Calculated properties

the reaction CCCC* → CCC* + C* on Ru(0001)
functional: rev-vdW-DF2
transition-state C–C bond length for the bond being broken: 1.99 Å
magnitude of the TS imaginary frequency with the slab atoms held fixed: 407 cm^-1
q_Bader(ads) at the TS: -1.42 e
ZPE(TS) − ZPE(reactant state): -0.04 eV

the reaction CCC* → C2* + C* on Mo(321)
functional: rev-vdW-DF2
transition-state C–C bond length for the bond being broken: 1.96 Å
magnitude of the TS imaginary frequency with the slab atoms held fixed: 326 cm^-1
q_Bader(ads) at the TS: -2.37 e
ZPE(TS) − ZPE(reactant state): -0.05 eV

CCHCCHCO(a) → CHCCHC(a) + CO(a) on the rhodium (111) surface
functional: rev-vdW-DF2
transition-state C–C bond length for the bond being broken: 1.97 Å
magnitude of the TS imaginary frequency with the slab atoms held fixed: 578 cm^-1
q_Bader(ads) at the TS: -0.67 e
ZPE(TS) − ZPE(reactant state): -0.08 eV

the reaction CHC* → CH* + C* on Co(0001)
functional: rev-vdW-DF2
transition-state C–C bond length for the bond being broken: 1.91 Å
magnitude of the TS imaginary frequency with the slab atoms held fixed: 471 cm^-1
q_Bader(ads) at the TS: -0.94 e
ZPE(TS) − ZPE(reactant state): -0.06 eV

the reaction C2H5* → CH3* + CH2* on Al/Co-terminated CoAl(110)
functional: rev-vdW-DF2
transition-state C–C bond length for the bond being broken: 2.01 Å
magnitude of the TS imaginary frequency with the slab atoms held fixed: 496 cm^-1
q_Bader(ads) at the TS: -0.70 e
ZPE(TS) − ZPE(reactant state): -0.06 eV

the reaction CHCHCH* → C2H2* + CH* on Si-terminated IrSi(011) (axes b < a < c)
functional: rev-vdW-DF2
transition-state C–C bond length for the bond being broken: 2.01 Å
magnitude of the TS imaginary frequency with the slab atoms held fixed: 319 cm^-1
q_Bader(ads) at the TS: -1.56 e
ZPE(TS) − ZPE(reactant state): -0.09 eV

surface reaction cyclo[CCCCHCHCH]* → CCHCHCHCC* on an Al₃Ti(110) surface terminated by Al
functional: rev-vdW-DF2
remark: the saddle has no imaginary mode on a rigid slab
transition-state C–C bond length for the bond being broken: 2.69 Å
q_Bader(ads) at the TS: -3.37 e
ZPE(TS) − ZPE(reactant state): -0.07 eV

fragmentation of adsorbed CH₃CCCCH₃ into CH₃CC and CH₃C adspecies on Al-terminated RuAl(100)
functional: rev-vdW-DF2
remark: the saddle has no imaginary mode on a rigid slab
transition-state C–C bond length for the bond being broken: 2.42 Å
q_Bader(ads) at the TS: -3.06 e
ZPE(TS) − ZPE(reactant state): -0.09 eV

C₂H₆* → 2 CH₃* on the Si-terminated PtSi(011) surface (b < a < c)
functional: rev-vdW-DF2
transition-state C–C bond length for the bond being broken: 2.19 Å
magnitude of the TS imaginary frequency with the slab atoms held fixed: 740 cm^-1
q_Bader(ads) at the TS: -0.19 e
ZPE(TS) − ZPE(reactant state): -0.12 eV

the reaction chain-C6* → CCCCC* + C* on Ni/Si-terminated NiSi(111), chain-C6: a chain of bare carbon atoms
functional: rev-vdW-DF2
transition-state C–C bond length for the bond being broken: 2.47 Å
magnitude of the TS imaginary frequency with the slab atoms held fixed: 190 cm^-1
q_Bader(ads) at the TS: -3.85 e
ZPE(TS) − ZPE(reactant state): -0.11 eV

the reaction chain-C6* → CCCC* + C2* on Si-terminated C54-TiSi2(111), chain-C6: a chain of bare carbon atoms
functional: rev-vdW-DF2
remark: the surface itself rearranges
transition-state C–C bond length for the bond being broken: 2.22 Å
magnitude of the TS imaginary frequency with the slab atoms held fixed: 274 cm^-1
q_Bader(ads) at the TS: -6.17 e
ZPE(TS) − ZPE(reactant state): -0.08 eV

the reaction CCHCHCHCHC* → CHCHCHCHC* + C* on Ir(111)
functional: rev-vdW-DF2
transition-state C–C bond length for the bond being broken: 2.23 Å
magnitude of the TS imaginary frequency with the slab atoms held fixed: 122 cm^-1
q_Bader(ads) at the TS: -0.76 e
ZPE(TS) − ZPE(reactant state): -0.06 eV